Calculated properties

TaW2Mo2C5 (space group P-6m2) by DFT-r2SCAN -> formation enthalpy -0.24 eV atom⁻¹
Au<sub>2</sub>V<sub>3</sub>S<sub>6</sub>Te (space group P-62m) by DFT (LDA) -> formation enthalpy -0.87 eV atom⁻¹
ordered Al<sub>0.25</sub>In<sub>0.75</sub>P (space group P-43m) by DFT-PBE -> formation enthalpy -0.33 eV atom⁻¹
Ta<sub>6</sub>Cr<sub>7</sub> (space group R-3m) by DFT (LDA) (remark: doubtful: it includes the strain energy of another functional's geometry) -> formation enthalpy -0.04 eV atom⁻¹
SrTiNi2Sb2 (space group R3m) by r2SCAN+rVV10 (remark: doubtful: it includes the strain energy of another functional's geometry) -> formation enthalpy -0.67 eV atom⁻¹
WS<sub>3</sub> (space group P6/mmm) by DFT-r2SCAN (remark: doubtful: it includes the strain energy of another functional's geometry) -> formation enthalpy -0.06 eV atom⁻¹
K<sub>3</sub>Ru<sub>2</sub>OBr<sub>10</sub> (space group I4/mmm) by DFT-PBEsol -> formation enthalpy -1.02 eV atom⁻¹
Pb<sub>3</sub>SeTe<sub>2</sub> (space group C2/m) by DFT-PBEsol -> formation enthalpy -0.42 eV atom⁻¹
Co<sub>2</sub>NiSi<sub>6</sub> (space group Immm) by DFT-r2SCAN (remark: doubtful: it includes the strain energy of another functional's geometry) -> formation enthalpy -0.43 eV atom⁻¹
Hg4SSeTe2 (space group P-42m) by DFT-r2SCAN (remark: doubtful) -> formation enthalpy -0.18 eV atom⁻¹
rutile NbO<sub>2</sub> (space group P4<sub>2</sub>/mnm) by MACE-MPA-0 (machine-learned potential) -> formation enthalpy -2.59 eV atom⁻¹; vs experimental value: formation enthalpy -797 kJ/mol (rutile type)
NiAgCu<sub>2</sub> (space group R3m) by DFT-r2SCAN (remark: doubtful: it includes the strain energy of another functional's geometry) -> formation enthalpy 0.17 eV atom⁻¹
LiCuH<sub>2</sub> (space group P4/mmm) by MACE-MPA-0 (machine-learned potential) -> formation enthalpy -0.17 eV atom⁻¹
SbAlNP (space group R3m) by DFT (LDA) -> formation enthalpy -0.11 eV atom⁻¹
Li4ZrO4 (space group Cmcm) by vdW-DF-cx (remark: doubtful: it includes the strain energy of another functional's geometry) -> formation enthalpy -2.54 eV atom⁻¹; vs experimental value: Li4ZrO4 (phase not stated): formation enthalpy -567 kcal/mol (single crystal, 298 K)
GaScAl<sub>2</sub>O<sub>6</sub> (space group Pmma), Pmma configuration, 67% heteroatomic pairs by rSCAN (remark: doubtful: it includes the strain energy of another functional's geometry) -> formation enthalpy -3.07 eV atom⁻¹
IrNiGeSi (space group P4mm) by DFT-PBE -> formation enthalpy -0.30 eV atom⁻¹
AgNaSe (space group Pnma) by DFT-PBE -> formation enthalpy -0.63 eV atom⁻¹
ZnSCl (space group P2<sub>1</sub>/m) by PET-OMat-S+D3(BJ) (machine-learned potential) -> formation enthalpy -0.84 eV atom⁻¹
NiPdSi<sub>2</sub> (space group Pmc2<sub>1</sub>) by PET-OMat-S (machine-learned potential) -> formation enthalpy -0.49 eV atom⁻¹
Mg<sub>2</sub>BePAs (space group P3m1) by PET-OMAD-S (machine-learned potential) -> formation enthalpy -0.43 eV atom⁻¹
Ge4SSe3 (space group Cc) by DFT (LDA) (remark: doubtful: it includes the strain energy of another functional's geometry) -> formation enthalpy -0.24 eV atom⁻¹
HfNbSe<sub>4</sub>, two-dimensional crystal by PET-MAD-S 1.6 (machine-learned potential) -> formation enthalpy -1.19 eV atom⁻¹
NbPtSe2Te2 (space group Pm) by DFT-PBE (remark: doubtful: it includes the strain energy of another functional's geometry) -> formation enthalpy -0.37 eV atom⁻¹
Sr<sub>2</sub>ScTaO<sub>6</sub> (space group P4/mmm) by SevenNet-l3i5+D3(BJ) (machine-learned potential) -> formation enthalpy -3.23 eV atom⁻¹
V3Sb2 (space group R-3m) by MACE-MPA-0 (machine-learned potential) -> formation enthalpy -0.13 eV atom⁻¹
ordered Ge<sub>0.5</sub>Sn<sub>0.5</sub>O<sub>2</sub> (space group P-42<sub>1</sub>m) by DFT-PBEsol -> formation enthalpy -1.75 eV atom⁻¹
ordered Sn<sub>0.4</sub>Ge<sub>0.6</sub>Te (space group C2/m) by MACE-MPA-0 (machine-learned potential) -> formation enthalpy -0.18 eV atom⁻¹
Cs<sub>4</sub>Si<sub>3</sub>Se<sub>3</sub> (space group Fmm2) by LAK (remark: doubtful: it includes the strain energy of another functional's geometry) -> formation enthalpy -0.54 eV atom⁻¹
BiVO<sub>4</sub> (space group Cmmm) by DFT-PBE -> formation enthalpy -1.65 eV atom⁻¹
FeCo<sub>2</sub>PdB<sub>4</sub> (space group Pm) by PET-OMat-S (machine-learned potential) -> formation enthalpy -0.22 eV atom⁻¹
GaPO<sub>4</sub> (space group I-4) by BLYP (remark: doubtful: it includes the strain energy of another functional's geometry) -> formation enthalpy -2.15 eV atom⁻¹; vs experimental value: GaPO4 (trigonal, P3121): formation enthalpy -1413 kJ/mol